Simulation summary

Co₂Cu₂Ti (R3̄m); SevenNet-0 (machine-learned potential) (remark: without LO-TO splitting); top optical phonon: 233 cm⁻¹
Ge₄SSe₂Te (I4̄2m); PET-OMat-S (machine-learned potential) (remark: doubtful: it relaxed to a cell whose proportions differ from the given one's by over 8%; without LO-TO splitting); top optical phonon: 175 cm⁻¹
Br₆CsKRe (F4̄3m); PBEsol (remark: not the ground state; without LO-TO splitting); top optical phonon: 214 cm⁻¹
SeSn₂Te₃Zn₂ (I4/mmm); PET-OMAD-S (machine-learned potential) (remark: without LO-TO splitting); top optical phonon: 144 cm⁻¹
Ge₁₀SiSn₅ (P3m1); MACE-MPA-0 (machine-learned potential) (remark: without LO-TO splitting); top optical phonon: 329 cm⁻¹
CuNiY (Pmma); SevenNet-0 (machine-learned potential) (remark: doubtful: it relaxed to a cell whose proportions differ from the given one's by over 8%; without LO-TO splitting); top optical phonon: 208 cm⁻¹
Co₅Cu₇ (Cmmm); r²SCAN (remark: without LO-TO splitting); top optical phonon: 275 cm⁻¹
FeTi₅Zn₄ (P4/mmm); LDA (remark: without LO-TO splitting); top optical phonon: 309 cm⁻¹
CuMn₂Ni₅ (I4/mmm); MACE-MPA-0 (machine-learned potential) (remark: without LO-TO splitting); top optical phonon: 284 cm⁻¹
CdCl₆Na₂Sn (R3); PBEsol (remark: without LO-TO splitting); top optical phonon: 245 cm⁻¹
AgPdY₂ (Fm3̄m); WC (remark: without LO-TO splitting); top optical phonon: 166 cm⁻¹
AgAu₃In₃Pd₂ (P6̄2m); PET-MAD-S 1.6 (machine-learned potential) (remark: without LO-TO splitting); top optical phonon: 161 cm⁻¹
CoNb₅ (Cmmm); PET-OMat-S (machine-learned potential) (remark: without LO-TO splitting); top optical phonon: 241 cm⁻¹
Hf₂InTe₄ (P2/m); MACE-MPA-0 (machine-learned potential) (remark: without LO-TO splitting); top optical phonon: 172 cm⁻¹
Au₂BaCu₂Mg₆ (Amm2); PET-OMAD-S (machine-learned potential) (remark: without LO-TO splitting); top optical phonon: 290 cm⁻¹
BaGe₇P₁₀ (P1); PET-MAD-S 1.6+D3(BJ) (machine-learned potential) (remark: without LO-TO splitting); top optical phonon: 394 cm⁻¹
AlCu₃La₂Sn₄ (P4̄m2); PET-OMAD-S (machine-learned potential) (remark: without LO-TO splitting); top optical phonon: 275 cm⁻¹
Ti5Cu4Al (P4/mmm); PBEsol (remark: without LO-TO splitting); top optical phonon: 320 cm⁻¹
La3PtPd8 (R-3m); PBEsol (remark: without LO-TO splitting); top optical phonon: 259 cm⁻¹
Fe₂Mn₄PbSi (P4̄m2); SevenNet-l3i5 (machine-learned potential) (remark: doubtful: it relaxed to a cell whose proportions differ from the given one's by over 8%; without LO-TO splitting); top optical phonon: 379 cm⁻¹
Ge₄HfNi₂Ti (P4mm); HISS (remark: without LO-TO splitting); top optical phonon: 283 cm⁻¹
Au₂V (Immm); PET-OMat-S (machine-learned potential) (remark: not the ground state; doubtful: it relaxed to a cell whose proportions differ from the given one's by over 8%; without LO-TO splitting); top optical phonon: 189 cm⁻¹
Co₄GaRu₃ (P4/mmm); MACE-MPA-0 (machine-learned potential) (remark: without LO-TO splitting); top optical phonon: 211 cm⁻¹
Al₃As₄Ga (P4̄3m); PBEsol (remark: without LO-TO splitting); top optical phonon: 371 cm⁻¹